DFT results

Q: What does r2SCAN+rVV10 give for a Cu-on-Pt substitution (Cu_Pt) (next to 4 Co and 8 Fe) in monoclinic Co1 Fe4 Pt3 (C2/m, No. 12) (1 out of 12) (remark: doubtful: the cells may differ in a second way, such as a distortion that only some of them made, so their differences needn't come from the stated change)?
A: The energy of substitution is 0.75 eV.

Task: estimate the PET-OMat-S (machine-learned potential) result for a Zn-on-Ge substitution (Zn_Ge) in tetragonal Co2 Ge1 P1 Sr1 (I4mm, No. 107) (1 out of 5).
Answer: energy of substitution 0.85 eV